{"formula": "anatase TiO2", "sg": "I41/amd", "case": "vanadium (V, which isn't a vacancy) on Ti's site, net spin 0 μB at charge +1 and 1 μB at charge 0", "xc": "HSE06 hybrid DFT", "remark": "the carrier changes its orbital on the way; such barriers missed their lab check, and real ones can be far lower", "Marcus electron-capture barrier, q = +1 [eV]": 0.08}
{"formula": "α-quartz silica", "sg": "P3_221", "case": "germanium-for-silicon substitution complexed with an aluminum-for-silicon substitution, net spin 2 μB at charge +1 and 1 μB at charge 0, in a metastable form at charge +1", "xc": "HISS", "remark": "the pair isn't bound at some charges; the carrier changes its orbital on the way; from an extrapolated curve; such barriers missed their lab check, and real ones can be far lower", "activation barrier for capture of a hole at charge 0, Marcus model [eV]": 0.13}
{"formula": "wurtzite GaN", "sg": "P63mc", "case": "Ca on Ga's site next to a vacancy of Ga, net spin 2 μB at charge -2 and 1 μB at charge -3", "xc": "r2SCAN meta-GGA", "remark": "one charge is never the lowest (negative U); the pair isn't bound at some charges; such barriers missed their lab check, and real ones can be far lower", "Marcus electron-capture barrier, q = -2 [eV]": 0.10, "activation barrier for capture of a hole at charge -3, Marcus model [eV]": 0.95}
{"formula": "silicon", "case": "ruthenium in an interstitial position, net spin 1 μB at charge +1 and 2 μB at charge 0", "xc": "HSE06 hybrid DFT", "remark": "such barriers missed their lab check, and real ones can be far lower", "activation barrier for capture of a hole at charge 0, Marcus model [eV]": 0.06}
{"formula": "cubic Y2O3", "sg": "Ia-3", "case": "Cu on Y's site, on the Y site with 6 O neighbours at a mean 2.28 Å, net spin 2 μB at charge 0 and 1 μB at charge -1, in a metastable form at charge -1", "xc": "DD-r2SCAN", "remark": "the host also self-traps holes; such barriers missed their lab check, and real ones can be far lower", "activation barrier for capture of a hole at charge -1, Marcus model [eV]": 0.16}
{"formula": "4H-silicon carbide", "case": "hydrogen in an interstitial position complexed with a carbon vacancy defect, on the hexagonal site of C, net spin 1 μB at charge +2 and 0 μB at charge +1, in a metastable form at charge +1", "xc": "HSE06 hybrid DFT", "remark": "one charge is never the lowest (negative U); such barriers missed their lab check, and real ones can be far lower", "activation barrier for capture of a hole at charge +1, Marcus model [eV]": 0.01}
{"formula": "cubic ceria", "case": "scandium-for-cerium substitution, net spin 2 μB at charge +1 and 1 μB at charge 0", "xc": "HSE06 hybrid DFT", "remark": "the same atoms are lower as another defect; the carrier changes its orbital on the way; such barriers missed their lab check, and real ones can be far lower", "Marcus electron-capture barrier, q = +1 [eV]": 0.66, "activation barrier for capture of a hole at charge 0, Marcus model [eV]": 0.02}
{"formula": "rutile germanium dioxide", "case": "yttrium-for-germanium substitution, net spin 1 μB at charge 0 and 0 μB at charge -1", "xc": "HSE06 hybrid DFT", "remark": "from an extrapolated curve; such barriers missed their lab check, and real ones can be far lower", "Marcus electron-capture barrier, q = 0 [eV]": 1.13, "classical barrier for hole capture at charge state -1 (configuration-coordinate diagram) [eV]": 0.11, "activation barrier for capture of a hole at charge -1, Marcus model [eV]": 0.14}
{"formula": "monoclinic hafnium oxide", "sg": "P2_1/c", "case": "nickel in an interstitial position, net spin 0 μB at charge +2 and 1 μB at charge +1", "xc": "r2SCAN meta-GGA", "remark": "such barriers missed their lab check, and real ones can be far lower", "Marcus electron-capture barrier, q = +2 [eV]": 0.37}
{"formula": "ordered Hf0.5Zr0.5O2", "sg": "Pc", "case": "gold-for-hafnium substitution, net spin 0 μB at charge +1 and 1 μB at charge 0", "xc": "DD-r2SCAN", "remark": "such barriers missed their lab check, and real ones can be far lower", "Marcus electron-capture barrier, q = +1 [eV]": 1.58}
{"formula": "m-zirconia", "case": "platinum-for-zirconium substitution, net spin 1 μB at charge -3 and 0 μB at charge -4, in a metastable form at charge -4", "xc": "HISS", "remark": "one charge is never the lowest (negative U); it has rearranged away from the named sites; a lower electronic state was found; the host also self-traps holes; such barriers missed their lab check, and real ones can be far lower", "activation barrier for capture of a hole at charge -4, Marcus model [eV]": 2.14}